Computed values

| crystal | system | functional | remark | A_iso(⁴⁷Ti) [MHz] | ⁴⁷Ti anisotropic hyperfine coupling b (A∥ = a + 2b) [MHz] |
|---|---|---|---|---|---|
| rutile TiO2 | manganese dopant on a titanium site, charge +1, spin 2, about C1 symmetry, nucleus: Ti with 6 O at 1.81 to 2.19 Å, 3.82 Å from the atom with the most spin, mean of 2 alike | DD-PBE0 on HSE06 geometries | hardly checked against measurements for such a metal; a lower, rearranged state exists | 0.52 | 0.04 |